Simulation summary

| crystal | symmetry | method | result |
|---|---|---|---|
| zinc selenate | I-4 | r2SCAN | mean Bader effective charge Q_B of Zn 1.42 e; mean Bader effective charge Q_B of Se 3.00 e; mean Bader effective charge Q_B of O -1.11 e |
| cubic perovskite SrNbO3 | Pm-3m | r2SCAN | mean Bader effective charge Q_B of Sr 1.63 e; mean Bader effective charge Q_B of Nb 2.48 e; mean Bader effective charge Q_B of O -1.37 e |
| Au7Zn2Ga | C2/c | r2SCAN | mean Bader effective charge Q_B of Au -0.31 e; mean Bader effective charge Q_B of Zn 0.69 e; mean Bader effective charge Q_B of Ga 0.78 e |
| DyCoO3 | Pnma | r²SCAN+U | mean Bader effective charge Q_B of Dy 2.20 e; mean Bader effective charge Q_B of Co 1.50 e; mean Bader effective charge Q_B of O -1.23 e |